First-principles data

Crystal, System, Method, Remark, Reaction energy of the ligand's uptake [eV]
(100)-oriented CaO with a clean surface, "reaction Ca(tfac)* + Htfac(g) → Ca(tfac)2* + H* (on O) (tfac = trifluoroacetylacetonate) at a top Ca atom (originally bonded to 5 O), 1.37 nm² supercell", RPBE//r²SCAN+rVV10, not checked against measurements, -1.20
CoCl₂(101̄4) with one added CoCl₂ unit, "reaction Co* + Cl* + CH3OH(g) → Co(OCH3)* + HCl(g) at the added Co atom (originally bonded to 4 Cl), 1.49 nm² supercell", HSE06-D3(BJ)//r²SCAN+rVV10, not checked against measurements, 0.43
(001) SnF₄, "reaction Sn(NH2)3* + F* + NH3(g) → Sn(NH2)4* + HF(g) at a top Sn atom (originally bonded to 6 F), 1.65 nm² supercell", ωB97M-V//r²SCAN+rVV10, not checked against measurements; a state may be metastable, 0.08
clean Y₂O₃(111) slab with the bixbyite structure, "reaction YCl3(THF)* + THF(g) → YCl3(THF)2* at a top Y atom (originally bonded to 5 O), 1.94 nm² supercell", rev-vdW-DF2//r²SCAN+rVV10, not checked against measurements; a state may be metastable, -0.46
GaN(0001) with 3 F per 4 outermost Ga atoms, "reaction Ga(hfac)* + F* + Hhfac(g) → Ga(hfac)2* + HF(g) at a top Ga atom (originally bonded to 3 N and 3 F), 1.40 nm² supercell", HSE06-D3(BJ)//r²SCAN+rVV10, not checked against measurements; a state may be metastable; crowded by its periodic images; the polar slab has an unscreened field, 1.99
HfF4(-111), "reaction HfH* + F* + H2(g) → HfH2* + HF(g) at a top Hf atom (originally bonded to 6 F), 1.78 nm² cell", rev-vdW-DF2//r²SCAN+rVV10, not checked against measurements, 2.09
"F-covered monoclinic HfO₂(1̄11), 18.3 F atoms/nm²", "reaction Hf* + NMe3(g) → Hf(NMe3)* at a top Hf atom (originally bonded to 6 F; already out on the surface, 6.3 Å from its lattice site), with surface reconstruction, 1.31 nm² surface cell", ωB97M-V//r²SCAN+rVV10, "not checked against measurements; the surface has many rebuilt forms, and lower ones may exist; the surface is metastable, as it has a lower form", -2.02
β-PbF2(111), "reaction Pb* + F* + C2H6(g) → Pb(C2H5)* + HF(g) at a top Pb atom (originally bonded to 7 F), 1.35 nm² cell", ωB97M-V//r²SCAN+rVV10, not checked against measurements; may include a rearrangement of the surface, 2.25